We ran GGA-PBEsol on a single Ag adatom at a B step (with a triangular microfacet) of Zr(0001) and found that its energy at the step's foot relative to the terrace is -0.324 eV. We ran r2SCAN+rVV10 on a single Nb adatom at a close-packed step of fcc Co(100) (remark: the adatom is metastable, as it's lower once it enters or rearranges the surface) and found that its energy at the step's foot relative to the terrace is -0.828 eV. When a single Co adatom at a B step (with a triangular microfacet) of Ni(111) is calculated with r2SCAN+rVV10 (remark: the adatom is metastable, as it's lower once it enters or rearranges the surface), the energy at the step's foot relative to the terrace is -0.826 eV. When a single Ag adatom at a B step (with a triangular microfacet) of Ir(111) is calculated with GGA-PBEsol, the energy at the step's foot relative to the terrace is -0.571 eV.